First-principles data

| compound | space group | system | theory | remark | result |
|---|---|---|---|---|---|
| 2H-MoS2 | P63/mmc, #194 | V_S, 2H polytype, at the measured lattice, charge 0 | DFT-r2SCAN | the vacancy's electrons may be shared out unevenly | Mo Bader charge (mean of 3 atoms, 2.4 Å from defect centre) 1.09 e; S Bader charge (mean of 6 atoms, 3.1 Å from defect centre) -0.64 e; atoms-in-molecules (AIM) charge of one sulfur atom 3.2 Å from the defect's center -0.65 e; S Bader charge (mean of 3 atoms, 3.6 Å from defect centre) -0.62 e; Mo Bader charge (mean of 2 atoms, 3.9 Å from defect centre) 1.24 e; atoms-in-molecules (AIM) charge of one molybdenum atom 4.0 Å from the defect's center 1.23 e |
| amorphous In-Ga-Zn oxide (In:Ga:Zn = 1:3:6) | - | Zn atom (bonded to 4 O; 2.47 Å from the defect) at an O vacancy holding two H (charge +2; as one H on metal and a hydroxyl; the missing O was bonded to 1 Ga and 3 Zn; nearest metals Ga at 1.8 Å, Zn at 2.1 Å, Zn at 2.3 Å, Zn at 2.8 Å and Zn at 3.3 Å) | HSE06 on r2SCAN geometries | such values missed their lab check; a learned potential made the glass; the structure isn't a minimum in HSE06 | ⁶⁷Zn C_Q -29.5 MHz |
| fcc Cu symmetric tilt Σ5 (310)/[001] GB with Au solute | - | one solute atom per 0.81 nm² | DFT-r2SCAN | not checked against measurements | solute energy at the most stable free-surface site on either side of the fracture, relative to substitutional solution in bulk Cu (negative = segregates) -0.65 eV |
| aqueous half-reaction [Cr(OH)3(H2O)3] + H⁺ + e⁻ ⇌ [Cr(OH)2(H2O)2] + 2 H2O | - | - | r2SCAN-D4/SMD//B3LYP-D4 with 12 explicit outer waters | the method's mean absolute error on like measurements is 0.30 V | standard reduction potential E° versus the standard hydrogen electrode -0.95 V |
| bare W(110) | - | O atom (in C4H10AlO; bonded to C and Al, and to W of the surface) of reacted AlMe2(OiPr) (split into C4H10AlO (on W) and CH3 (on W)), coverage 0.88 per nm² | r2SCAN+rVV10 | other products may be lower | bonded O–C distance 1.45 angstrom; bonded O–Al distance 1.82 angstrom; O–W bond length to the surface 2.13 angstrom; vertical offset Δz from the highest non-H atom of the pre-adsorption surface 2.3 angstrom |
| amorphous Si2N2O functionalized with NH2 at 1.7/nm², OH at 3.4/nm² and NH at 3.4/nm² | - | Ge2H6 adsorbed, 1.18 nm² cell | HSE06-D3(BJ)//r2SCAN+rVV10 | not checked against measurements; one patch of a glass that a learned potential made; the slab has a lower form | molecular ΔE_ads (negative for binding) -0.61 eV |
| gas-phase reaction AsH2(OSiMe3) → AsH + SiMe3(OH) | - | - | ωB97M-V//PBE0-D3(BJ) | not checked against measurements | ΔH_rxn at 298 K 131.3 kJ/mol; Gibbs energy change on reaction at 298 K and 1 bar 87 kJ/mol; Gibbs energy change on reaction at 500 K and 1 bar 56 kJ/mol; Gibbs energy change on reaction at 700 K and 1 bar 24 kJ/mol |
| amorphous HfO2 (6.7 F nm⁻²) | - | reaction Hf* + 4 F* + HCl(g) → Hf vacancy + HfF3Cl(g) + HF(g) at a top Hf atom (originally bonded to 5 F and 1 O), 1.19 nm² cell | r2SCAN+rVV10 | this method missed its lab check on which materials etch; one patch of a glass that a learned potential made; the surface is metastable, as it has a lower form | energy of the overall reaction per atom removed 4.49 eV |
| gaseous SiH3(CF3) | - | name: (trifluoromethyl)silane | r2SCAN-D4//ωB97X-D3(BJ) | not checked against measurements; the ion is at best metastable | adiabatic IE 10.56 eV; anion vertical electron detachment energy (VEDE) 1.43 eV |
| gaseous Rh(EtCp)2 | - | name: bis(ethylcyclopentadienyl)rhodium | B2GP-PLYP-D3(BJ)//ωB97X-D3(BJ) | not checked against measurements; a ground state's spin is unsure | adiabatic electron affinity (AEA) -0.01 eV; anion vertical electron detachment energy (VEDE) 0.77 eV |
| gaseous BH3(OH2) | - | name: aquatrihydridoboron | PBE0-D3(BJ)//ωB97X-D3(BJ) | not checked against measurements; the ion is at best metastable; a dipole-bound anion wouldn't show in this basis | adiabatic electron affinity EA_ad (anion fragments into a weakly bound complex) 0.13 eV |
| amorphous Si3N4 with 4.3 NH2 and 4.3 NH per nm² | - | inhibitor layer of pyrrole (bound by pyrrole → C4H4N* + H*, opening a bond of the surface), 1.16 nm² cell, 0.9 molecules per nm² | r2SCAN+rVV10 | one patch of a glass that a learned potential made; sensitive to the site; the slab has a lower form; this layer may not form | mean N–Si bond distance between adsorbate and surface 1.77 angstrom; mean qB of the largest adsorbed fragment of each molecule -0.84 e; inhibitor-induced change in the dipole moment of the cell, relative to the uninhibited surface, positive if its positive end points away from the surface -0.29 e Å |
| amorphous InGaZnO4 of low density (5.24 g/cm³) | - | In atom (bonded to 5 O at 2.06 to 2.20 Å), defect-free, quenched sample 6 | HSE06 on r2SCAN geometries | such values missed their lab check, which had only other elements; a learned potential made the glass | ¹¹⁵In quadrupolar coupling constant C_Q -98 MHz |
| In in place of one Mo atom 3.1 Å below the Si-terminated tetragonal MoSi2(112) surface | - | - | rev-vdW-DF2 | this method missed its lab check on pure metals; metastable, as a structure with a displaced host atom lies lower | ΔE_sub (In from InH3(g) − 3/2 H2(g), Mo to Mo(s)) 1.79 eV; segregation energy E_seg with respect to the same type of site at a depth of 5.0 Å (negative if this site is favoured) -0.59 eV |
| phosphorus–indium neutral-atom pair in isolation | - | lowest electronic state found, relative to the separate atoms | scalar-relativistic LDA | not checked against measurements | interaction potential at an internuclear distance of 2 Å -1.368 eV; interaction potential at an internuclear distance of 2.2 Å -2.286 eV |
| ion-pair production in the gas phase (e + SnHI3 → SnI3⁺ + H⁻ + e) | - | - | CCSD(T)//ωB97X-D3(BJ) | not checked against measurements | 0 K thermochemical limit for the reaction 9.62 eV |